Simulation summary

Mg2Ti3O8 in P63mc, interstitial Ag | the study of a defect (r2SCAN, against HSE06's band edges) | formation energy of the defect with the Fermi level at mid-gap, under growth conditions that favour it: 1.89 eV | interstitial formation energy at mid-gap (elemental reference): 1.89 eV
tetragonal InS (indium monosulfide) in I4/mmm, point defect Mg_i | the study of a defect (r2SCAN, against HSE06's band edges) | formation energy of the defect with the Fermi level at mid-gap, under growth conditions that favour it: 1.55 eV | interstitial formation energy at mid-gap (elemental reference): -0.71 eV
monoclinic Sn3Zn3Cu6Se4S8 in Cm, point defect Ni_Cu | the study of a defect (r2SCAN, against HSE06's band edges) | formation energy of the defect with the Fermi level at mid-gap, under growth conditions that favour it: 0.50 eV
TaON in C2/m, interstitial Li | the study of a defect (r2SCAN, against HSE06's band edges) | formation energy of the defect with the Fermi level at mid-gap, under growth conditions that favour it: -0.53 eV | interstitial formation energy at mid-gap (elemental reference): -2.50 eV
orthorhombic SnAl4O7 in Pmn21, point defect N_O | the study of a defect (r2SCAN, against HSE06's band edges, with one trapped carrier's self-interaction removed) | formation energy of the defect with the Fermi level at mid-gap, under growth conditions that favour it: 2.49 eV
orthorhombic ZrCa2O4 in Pbam, point defect Br_i | the study of a defect (r2SCAN, against HSE06's band edges) | formation energy of the defect with the Fermi level at mid-gap, under growth conditions that favour it: 4.51 eV | interstitial formation energy at mid-gap (elemental reference): 3.43 eV
4H-tin(IV) sulfide in P63mc, point defect Mn_Sn | the study of a defect (r2SCAN+rVV10, against HSE06's band edges) | formation energy of the defect with the Fermi level at mid-gap, under growth conditions that favour it: 0.28 eV
rutile stannic oxide in P42/mnm, point defect Cr_Sn | the study of a defect (r2SCAN, against HSE06's band edges) | formation energy of the defect with the Fermi level at mid-gap, under growth conditions that favour it: 0.76 eV
In3AlAs4 in P-43m, interstitial Cl | the study of a defect (r2SCAN+rVV10, against HSE06's band edges) | formation energy of the defect with the Fermi level at mid-gap, under growth conditions that favour it: 2.69 eV | interstitial formation energy at mid-gap (elemental reference): 0.62 eV
tetragonal ordered BeTe0.75Se0.25 in P-4m2, point defect Sb_Se | the study of a defect (r2SCAN, against HSE06's band edges) | formation energy of the defect with the Fermi level at mid-gap, under growth conditions that favour it: 0.46 eV
monoclinic ordered Ga0.25Al0.75N in Pm, point defect Mg_Ga | the study of a defect (r2SCAN, against HSE06's band edges, with one trapped carrier's self-interaction removed) | formation energy of the defect with the Fermi level at mid-gap, under growth conditions that favour it: 0.57 eV
tetragonal GaCd2CuSe4 in I-42m, point defect Br_i | the study of a defect (r2SCAN+rVV10, against HSE06's band edges) | formation energy of the defect with the Fermi level at mid-gap, under growth conditions that favour it: 2.33 eV | interstitial formation energy at mid-gap (elemental reference): 1.25 eV
monoclinic Se2O5 (diselenium pentoxide) in P21/c, point defect S_Se | the study of a defect (r2SCAN+rVV10, against HSE06's band edges, with one trapped carrier's self-interaction removed) | formation energy of the defect with the Fermi level at mid-gap, under growth conditions that favour it: -0.49 eV
CdZn4Te5 in P3m1, Ag on Cd's site | the study of a defect (r2SCAN+rVV10, against HSE06's band edges, with one trapped carrier's self-interaction removed) | formation energy of the defect with the Fermi level at mid-gap, under growth conditions that favour it: -0.22 eV
orthorhombic ordered InAs0.75P0.25 in Pmm2, point defect Ni_In | the study of a defect (r2SCAN+rVV10, against HSE06's band edges) | formation energy of the defect with the Fermi level at mid-gap, under growth conditions that favour it: 1.97 eV | defect formation energy at mid-gap on the lowest-energy site under the most favorable growth conditions: 1.97 eV
moganite (silicon dioxide) in C2/c, point defect Li_i | the study of a defect (r2SCAN, against HSE06's band edges, with one trapped carrier's self-interaction removed) | formation energy of the defect with the Fermi level at mid-gap, under growth conditions that favour it: -0.46 eV | interstitial formation energy at mid-gap (elemental reference): -1.88 eV